Compound; Space group; System; Theory; Remark; Result
ordered Hf0.5Zr0.5O2; Pc, No. 7; tungsten-hydrogen pair (W_Hf–H_i), polar orthorhombic phase, Hf and Zr in alternate (001) planes, charge -1, spin 1, about C1 symmetry, nucleus: H with 1 W at 1.70 Å and 1 Zr at 2.03 Å, part of the defect, 1.7 Å from the atom with the most spin; HSE06; -; "¹H Fermi contact coupling -35.3 MHz; T(¹H) (A∥ = A_iso + 2T) 10.2 MHz; spin-up minus spin-down electron count in the atom's Voronoi cell 0.073 electrons; s-orbital spin population in the atom's PAW sphere -0.018 electrons; l = 1 component of the spin population in the atom's PAW sphere 0.003 electrons"
anatase TiO2; -; magnesium-hydrogen pair (Mg_Ti–H_i), charge 0, spin 1/2, about Cs symmetry, nucleus: H with 1 O at 0.97 Å, part of the defect, 4.58 Å from the atom with the most spin; HSE06; this charge is never the stable one; "¹H Fermi contact coupling 0.00 MHz; T(¹H) (A∥ = A_iso + 2T) 0.72 MHz; spin-up minus spin-down electron count in the atom's Voronoi cell 0.000 electrons"
wurtzite GaN; P63mc; As on N's site next to interstitial H, charge 0, spin 1/2, about Cs symmetry, nucleus: H with 1 N at 1.06 Å and 1 Ga at 1.82 Å, part of the defect, 1.82 Å from the atom with the most spin; r2SCAN on HSE06 geometries; this charge is never the stable one; "¹H Fermi contact coupling -40.7 MHz; T(¹H) (A∥ = A_iso + 2T) 39.0 MHz; spin-up minus spin-down electron count in the atom's Voronoi cell 0.219 electrons"
zinc-blende InP; F-43m; interstitial H, charge 0, spin 1/2, about C3v symmetry, nucleus: H with 1 P at 1.46 Å, part of the defect, 4.48 Å from the atom with the most spin; HSE06; this charge is never the stable one; "¹H Fermi contact coupling 232 MHz; T(¹H) (A∥ = A_iso + 2T) 0.56 MHz; spin-up minus spin-down electron count in the atom's Voronoi cell 0.115 electrons; s-orbital spin population in the atom's PAW sphere 0.059 electrons; l = 1 component of the spin population in the atom's PAW sphere -0.001 electrons"
zircon (ZrSiO4); -; hydrogen-hydrogen pair (H_i–H_i), charge -1, spin 1/2, about C1 symmetry, nucleus: H with 1 H at 0.74 Å and 2 Zr at 2.31 to 2.46 Å, part of the defect, 2.31 Å from the atom with the most spin; PBEsol on HSE06 geometries; this charge is never the stable one; "¹H Fermi contact coupling 3.61 MHz; T(¹H) (A∥ = A_iso + 2T) 7.11 MHz; spin-up minus spin-down electron count in the atom's Voronoi cell 0.059 electrons"
cubic Y2O3; Ia-3, No. 206; fluorine-hydrogen pair (F_O–H_i), charge -1, spin 1/2, about C1 symmetry, nucleus: H with 4 Y at 2.30 to 2.43 Å, 1 F at 2.48 Å and 4 O at 2.55 to 2.63 Å, part of the defect, 4.5 Å from the atom with the most spin; PBEsol on HSE06 geometries; -; "¹H Fermi contact coupling 0.59 MHz; T(¹H) (A∥ = A_iso + 2T) 0.35 MHz; spin-up minus spin-down electron count in the atom's Voronoi cell 0.000 electrons"
cubic BN; -; sulfur-hydrogen pair (S_N–H_i), charge +1, spin 1/2, about Cs symmetry, nucleus: H with 1 N at 1.03 Å and 1 B at 1.34 Å, part of the defect, 1.34 Å from the atom with the most spin; DD-PBE0 on HSE06 geometries; this charge is never the stable one; "¹H Fermi contact coupling -30.3 MHz; T(¹H) (A∥ = A_iso + 2T) 53.1 MHz; spin-up minus spin-down electron count in the atom's Voronoi cell 0.135 electrons"
ZB GaAs; -; arsenic-hydrogen pair (As_Ga–H_i), charge 0, spin 1/2, about C3v symmetry, nucleus: H with 1 As at 1.56 Å, part of the defect, 2.83 Å from the atom with the most spin; PBEsol on HSE06 geometries; this charge is never the stable one; "¹H Fermi contact coupling 4.44 MHz; T(¹H) (A∥ = A_iso + 2T) 0.62 MHz; spin-up minus spin-down electron count in the atom's Voronoi cell 0.012 electrons"